Within harmonic transition-state theory on rev-vdW-DF2, the reaction Ru(PhEt)(chd)* → Ru(chd)* + PhEt* on Ru(0001) precovered with 7.5 O per nm² (1.59 nm² cell, PhEt: ethylbenzene, chd: 1,3-cyclohexadiene) (remark: this method missed its lab check on clean surfaces' barriers; any barrier to entering the layer is left out; may be too fast, as any rise to the separated fragments isn't counted) is found to have a log10 of the reaction probability per collision from the gas (300 °C, if the layer doesn't block it) of -5.8.
Within harmonic transition-state theory on r²SCAN+rVV10//rev-vdW-DF2, the elementary step HCOOH* → HCO* + OH* over Ir(111) in the presence of 7.8 preadsorbed CO species per nm² (in-plane cell area 1.03 nm²) (remark: the same calculation in rev-vdW-DF2 missed its lab check on clean surfaces' barriers; the layer rearranges into a higher form than its reference, and a lower one may exist; any barrier to entering the layer is left out) is found to have a log10 of the reaction probability per collision from the gas (300 °C, if the layer doesn't block it) of -3.3.